## Nb self-diffusion along the Σ3 (112)[1-10] symmetric tilt grain boundary in bcc Nb
r²SCAN results
remark: this method missed its lab check
E_f(V_Nb): 2.53 eV
energy of formation of a Nb self-interstitial: 3.01 eV